| Compound | Space group | Case | Method | Result |
|---|---|---|---|---|
| Rh6CoPt2 | - | film, in (100) orientation,, about 11 Å thick (on the ordered crystal's own axes), with Ir for the outermost Rh | PBEsol+DMFT | largest paramagnetic-state d-shell local moment at long times 1.077 Bohr magnetons; highest instantaneous on-site magnetic moment of the d electrons 1.750 Bohr magnetons; quasiparticle mass enhancement 1.462 |
| Cu2ZnIn2SeS4 | Cm | - | MACE-MPA-0 (machine-learned potential) | enthalpy of formation -0.5 eV atom⁻¹ |